We ran r2SCAN+SOC on cadmium at the copper position (Cd_Cu) in rhombohedral Ag7Cu2 (R-3) (on 1 of 8 sublattice sites) (remark: doubtful) and found that its mean density of states in a window of roughly ±0.4 eV centred on EF is 0.235 states/eV per atom.

When bismuth at the cadmium position (Bi_Cd) (site 4 of 5) in triclinic Cd5HgTe6 (P1) (on 1 of 10 sublattice sites) is calculated with HSE06, the calculated HOMO-LUMO gap is 0.000 eV.

When a neutral antimony self-interstitial (Sb_i) in orthorhombic Ta2Ir2AlSb (Fdd2) (periodic cell with 24 atoms) is calculated with r²SCAN, the largest displacement of a host atom is 2.433 angstrom.

When monoclinic Mn2SnS6 (C2/m) is calculated with PBEsol+SOC, the maximum local spin moment is 2.942 μ_B and the maximum absolute m_orb over all atomic sites is 0.003 μ_B.

We ran HISS on the (100) surface of Cd5OS4 (I-4m2) (4.1 Å film) (remark: doubtful: the cells may differ in a second way, such as a distortion that only some of them made, so their differences needn't come from the stated change) and found that its calculated direct band gap is 2.946 eV.

When a sheet of monoclinic SnTeS4 (C2/m) (5 layers thick) is calculated with r2SCAN+D3(BJ), the directionally averaged hole effective mass (harmonic mean) is 0.523 m0.

We ran r2SCAN+SOC on Ta3Nb4Rh (P4/mmm) (remark: doubtful: it includes the strain energy of another functional's geometry) and found that its E_form is -0.1 eV atom⁻¹.

We ran HSEsol on a neutral nickel vacancy defect (v_Ni) (12-fold site) in orthorhombic YNi3Zn2 (Cmmm) (periodic cell with 36 atoms) and found that its mean density of states in a window of roughly ±0.4 eV centred on EF is 0.448 states/eV per atom.

When a neutral nickel vacancy defect (v_Ni) in tetragonal KNa2NiO2 (I4/mmm) (periodic cell with 30 atoms) is calculated with HSE06, the total spin magnetic moment of the cell is 5 μ_B and the maximum local spin moment is 1.024 μ_B.

We ran rVV10 on Br substituting for S (site 4 of 6) in ZrSnS3Se (Cm) (8.33% Br) and found that its mean density of states in a window of roughly ±0.4 eV centred on EF is 0.208 states/eV per atom.

When hexagonal CeGa2 (P6/mmm) is calculated with r²SCAN, the mean density of states in a window of roughly ±0.2 eV centred on EF is 1.210 states/eV per atom, the average Fermi velocity is 1.912 10⁵ m/s, the spin polarization around the Fermi energy is 63.41 % and the maximum local spin moment is 0.930 μ_B.

When gold at the copper position (Au_Cu) in trigonal Sc3Cu3SiGe2 (P31m) (on 1 of 9 sublattice sites) is calculated with mBEEF (remark: doubtful: it includes the strain energy of another functional's geometry), the ΔE_sub is -0.6 eV.

When a neutral oxygen vacancy defect (v_O) (site 1 of 2) in rhombohedral Mg2CoWO6 (R3) (periodic cell with 40 atoms) is calculated with HSE06 (remark: doubtful), the mean outward displacement of first-shell atoms from the defect site is 0.069 angstrom and the largest displacement of a host atom is 0.151 angstrom.

When Y substituting for La (7-fold site) in La3AuS6 (P-1) (1 in 9) is calculated with r²SCAN, the calculated largest spacing between adjacent energy levels near the Fermi level is 1.102 eV and the calculated HOMO-LUMO gap is 1.102 eV.

We ran PBEsol on Br substituting for O in BaCu2O2 (I41/amd) (1 in 12) (remark: doubtful: the moment doesn't fit the electron count, so bands are partly filled on this k-mesh) and found that its total spin magnetic moment of the cell is 0.723 μ_B and its maximum local spin moment is 0.100 μ_B.

When fluorine at the oxygen position (F_O) (next to 1 Hf and 2 Zr) in monoclinic HfZr2TiO8 (C2/m) (on 1 of 24 sublattice sites) is calculated with SevenNet-l3i5 (machine-learned potential), the ΔE_sub is -0.1 eV.

When CaScPt2Ga2 (P-3m1) is calculated with HSE12s, the calculated E_gap is 0.0 eV.

We ran PET-OMAD-S (machine-learned potential) on tin at the zirconium position (Sn_Zr) (site 1 of 2) in hexagonal Zr4C2TeSe (P-6m2) (on 1 of 16 sublattice sites) and found that its ΔE_sub is 4.8 eV.

We ran r²SCAN on Y5AgSe4 (C2/m) and found that its calculated E_gap is 0.0 eV.

We ran HSE06+D3(BJ) on hafnium at the niobium position (Hf_Nb) (site 2 of 2) in trigonal PtTiNb2S8 (P3m1) (on 1 of 8 sublattice sites) and found that its mean density of states in a window of roughly ±0.4 eV centred on EF is 0.243 states/eV per atom.

We ran r²SCAN on a monoclinic ScBiO4(001) slab (P2/c) (10.6 Å slab) and found that its ionization potential is 7.2 eV.

We ran MACE-MPA-0 (machine-learned potential) on hexagonal YCo3Ir2 (P6/mmm) and found that its compression modulus is 161 GPa.

We ran N12 on the (001) surface of Ir2Si (Pnma) (15.3 Å film) and found that its mean density of states in a window of roughly ±0.2 eV centred on EF is 0.583 states/eV per atom.

When a neutral gallium vacancy defect (v_Ga) in cubic Sc3Ga (Pm-3m) (supercell size: 32 atoms, chemical potential limit: Sc-rich) is calculated with r²SCAN, the formation energy E_f is 2.6 eV.

We ran HSEsol on a sheet of triclinic MnTa2F12 (P-1) (2 layers thick) and found that its ionization potential is 9.0 eV.

We ran PET-MAD-S 1.6+D3(BJ) (machine-learned potential) on monoclinic CsK2InF4 (Cm) and found that its compression modulus is 21 GPa.

When orthorhombic Ru2Ge (Pnma) is calculated with PBEsol, the E_form is -0.1 eV atom⁻¹.

We ran LDA on Sc2MoSi2 (P4/mbm) (remark: doubtful: it includes the strain energy of another functional's geometry) and found that its E_form is -0.7 eV atom⁻¹.

We ran r²SCAN on Ag5Al2 (P-1) and found that its unit-cell parameter a is 4.935 angstrom, its lattice parameter b is 6.834 angstrom and its cell length c is 7.408 angstrom.

We ran HSE06+D3(BJ) on a neutral S vacancy (next to 1 Hf and 2 Nb) in SnHfNb2S8 (P2/m) (24-atom cell, from the pure elements) (remark: doubtful: it includes the strain energy of another functional's geometry) and found that its formation energy E_f is 2.7 eV.

We ran PET-OMat-S (machine-learned potential) on monoclinic Pd2Ag5 (C2/c) and found that its lowest Γ-point phonon frequency excluding acoustic modes (imaginary reported as negative) is 66.14 cm-1.

When stannite-type CZTS is calculated with HSE06, the calculated E_gap is 1.3 eV.